formula, case, theory, shortest Co-Cu distance from the solute [Å], Bader charge of the Co solute [e], Hirshfeld magnetic moment of the Co solute [μB], Voronoi volume of the Co solute [Å³]
Co at the Σ27 (115) symmetric tilt grain boundary (tilt axis [1-10]) in fcc Cu, "most stable site, one solute atom per 1.00 nm²", r²SCAN, 2.53, 0.24, 1.90, 12.6